Calculated properties

compound  system  theory  remark  energy of segregation from the most favorable bulk Mo site (negative for exothermic segregation) [eV]
oxygen interstitial in the asymmetric 61.9° (1 5̄ 5)/(7̄ 1̄ 1) coincidence boundary (Σ17) of bcc molybdenum  position 7 in the MLIP stability order of 60 sites (most stable = 1), coverage of 0.71 solute atoms per nm²  r²SCAN  not checked against measurements; the solute changed the boundary's structure  -2.25